Pt₈Ru (I4/mmm, no. 139) / vdW-DF2 / density of electronic states g(E) within roughly 0.4 eV on either side of the Fermi level: 1.765 states/eV per atom
CaGaSc (P4/nmm, no. 129), neutral interstitial N atom (Nᵢ), simulation box of 24 atoms / HISS / density of electronic states g(E) within roughly 0.4 eV on either side of the Fermi level: 0.523 states/eV per atom
Ba₂PdSn₃ (Fmmm, no. 69), neutral Ba vacancy (V_Ba) (next to 4 Pd and 8 Sn), vs. pure elements, 24 atoms/cell / SCAN (remark: doubtful: it includes the strain energy of another functional's geometry) / ΔEf: 3.63 eV
AlB₂ (P6/mmm, no. 191), F dopant on a B site (F_B), substituted fraction x = 1/36 / SevenNet-l3i5 (machine-learned potential) / energy of substitution: -0.28 eV
RaAg2SiSe4 (I222), (001) surface, 4.2 Å film / HLE16 / ionization potential (IP): 6.44 eV
CoCrO₄ (110) surface (Cmcm, no. 63), 13.4-Å-thick slab / r2SCAN (remark: doubtful: the cell isn't fully relaxed) / E_surf: 1.62 J/m2
Hf6ZrTi2 (P6/mmm), (10-10) surface, 16.8 Å film / PBEsol / calculated band-gap energy: 0.00 eV
Heusler Co₂GaMn / rVV10 / density of electronic states g(E) within roughly 0.4 eV on either side of the Fermi level: 0.737 states/eV per atom / degree of spin polarisation around EF: 54.34 % / largest on-site spin moment: 2.632 Bohr magnetons [experimental value: ordered moment = 3 μB (L21, for Mn)]